{"formula": "Mg/Ta co-substituted Pca2₁ Hf₀.₅Zr₀.₅O₂ (Mg on 3.12% of cation sites, Ta on 6.25% of cation sites)", "case": "zero stress, one Zr₁₅Hf₁₄Ta₂MgO₆₄ special quasirandom structure (SQS)", "xc": "DFT (LDA)", "mean static dielectric constant at fixed strain": 23.1, "static dielectric constant for E ∥ a (long axis), clamped cell": 20.5, "ε_22^S (static)": 25.5, "low-frequency dielectric constant along [001], the polar axis, at constant strain": 23.5}
{"formula": "Ba/Mo co-substituted Pca2₁ ZrO₂ (Ba on 3.12% of cation sites, Mo on 3.12% of cation sites)", "case": "zero stress, one Zr₃₀BaMoO₆₄ special quasirandom structure (SQS)", "xc": "DFT-PBEsol", "mean static dielectric constant at fixed strain": 29.8, "static dielectric constant for E ∥ a (long axis), clamped cell": 24.8, "ε_22^S (static)": 32.8, "low-frequency dielectric constant along [001], the polar axis, at constant strain": 31.8}
{"formula": "rock-salt MgO with 2 Al and 2 Li on Mg sites in a 16-formula-unit supercell", "case": "lowest-energy arrangement among those sampled, no residual stress, space group P4/mmm, pseudocubic axes a ≤ b ≤ c, single domain, 0 K, constant-strain conditions", "xc": "DFT (LDA)", "remark": "the same calculation in r2SCAN+rVV10 missed its lab check; r2SCAN+rVV10 misses the rise in permittivity seen in real (Be,Mg)O films", "average static dielectric constant": 12.0, "static dielectric constant along a": 14.0, "static dielectric tensor component ε_bb": 11.0, "total (ionic + electronic) dielectric constant in the c direction": 11.0}
{"formula": "t-phase (P42/nmc) Hf₀.₅Zr₀.₅O₂ with Gd and Si dopants on 12.5% and 6.25% of the cation sites and compensating vacancies on 3.12% of the O sublattice", "case": "zero stress, one Hf₁₃Zr₁₃Gd₄Si₂O₆₂ special quasirandom structure (SQS)", "xc": "DFT (LDA)", "remark": "the same calculation in r2SCAN+rVV10 missed its lab check; the tetragonal cell is distorted, and is tetragonal only on average", "mean static dielectric constant at fixed strain": 28.5, "lowest principal clamped static permittivity ε^S": 26.2, "intermediate principal clamped static permittivity ε^S": 29.1, "largest eigenvalue of the static dielectric tensor at fixed strain": 30.4}
{"formula": "perovskite BaTiO₃ with 4 Ba replaced by Na and 4 Ti by Nb in a supercell of 8 formula units", "case": "single special quasi-random cell, stress-free bulk, Cc, pseudocubic a ≤ b ≤ c, single domain, 0 K, fixed strain", "xc": "DFT (LDA)", "remark": "the same calculation in r2SCAN+rVV10 missed its lab check; the cell is polar, so this may be a frozen ferroelectric's response", "average static dielectric constant": 87.6, "static dielectric constant along a": 110, "static dielectric tensor component ε_bb": 76.3, "total (ionic + electronic) dielectric constant in the c direction": 76.3}
{"formula": "Pr-doped m-Hf₀.₅Zr₀.₅O₂ (P21/c), 12.5 cat% Pr, with 3.12% compensating O vacancies", "case": "zero stress, one Hf₁₄Zr₁₄Pr₄O₆₂ special quasirandom structure (SQS)", "xc": "DFT-r2SCAN", "mean static dielectric constant at fixed strain": 19.6, "lowest principal clamped static permittivity ε^S": 16.7, "intermediate principal clamped static permittivity ε^S": 20.2, "largest eigenvalue of the static dielectric tensor at fixed strain": 21.8}
{"formula": "Sr/Ta co-substituted Pca2₁ ZrO₂ (Sr on 6.25% of cation sites, Ta on 12.5% of cation sites)", "case": "zero stress, one Zr₂₆Ta₄Sr₂O₆₄ special quasirandom structure (SQS)", "xc": "DFT-PBEsol", "mean static dielectric constant at fixed strain": 29.7, "static dielectric constant for E ∥ a (long axis), clamped cell": 23.8, "ε_22^S (static)": 33.9, "low-frequency dielectric constant along [001], the polar axis, at constant strain": 31.4}
{"formula": "HfO₂, tetragonal, S.G. P42/nmc, cation sites 6.25% La and 6.25% P", "case": "zero stress, one Hf₂₈La₂P₂O₆₄ special quasirandom structure (SQS)", "xc": "DFT-PBEsol", "remark": "the same calculation in r2SCAN+rVV10 missed its lab check; the tetragonal cell is distorted, and is tetragonal only on average; the cell is held, and may deform if free; functionals disagree widely", "mean static dielectric constant at fixed strain": 76.3, "lowest principal clamped static permittivity ε^S": 25.6, "intermediate principal clamped static permittivity ε^S": 48.7, "largest eigenvalue of the static dielectric tensor at fixed strain": 154.6}
{"formula": "P21/c monoclinic phase of ZrO₂ with Ge dopants on 6.25% of cation sites and Ti co-dopants on 6.25%", "case": "zero stress, one Zr₂₈Ge₂Ti₂O₆₄ special quasirandom structure (SQS)", "xc": "DFT-PBEsol", "mean static dielectric constant at fixed strain": 22.9, "lowest principal clamped static permittivity ε^S": 18.5, "intermediate principal clamped static permittivity ε^S": 23.5, "largest eigenvalue of the static dielectric tensor at fixed strain": 26.9}
{"formula": "neodymium-doped ZrO₂ in the polar Pca2_1 phase, Nd on 6.25% of cation sites with compensating V_O on 1.56% of O sites", "case": "(111) film, ε_xx = ε_yy = +2%, single SQS cell (Zr₃₀Nd₂O₆₃)", "xc": "DFT (LDA)", "remark": "not checked against measurements", "mean static dielectric constant at fixed strain": 29.0, "clamped out-of-plane dielectric constant of the film (static)": 28.3, "direction-averaged optical permittivity": 5.43, "static dielectric constant for E ∥ a (long axis), clamped cell": 23.0, "ε_22^S (static)": 30.0, "low-frequency dielectric constant along [001], the polar axis, at constant strain": 34.0}
{"formula": "(La, Na) co-doped Ruddlesden-Popper Sr₄Ti₃O₁₀ (1 La and 1 Na on Sr sites per 2 formula units)", "case": "lowest-energy arrangement found, stress-free relaxation, SG P1, a ≤ b per the ideal Ruddlesden-Popper cell, single domain at 0 K with strain fixed", "xc": "DFT (LDA)", "remark": "the same calculation in r2SCAN+rVV10 missed its lab check; the Ruddlesden-Popper cell can't hold tilts that may lower it; the cell is polar, so this may be a frozen ferroelectric's response", "average static dielectric constant": 88.1, "static dielectric constant along a": 110, "static dielectric tensor component ε_bb": 128, "total (ionic + electronic) dielectric constant in the c direction": 26.0}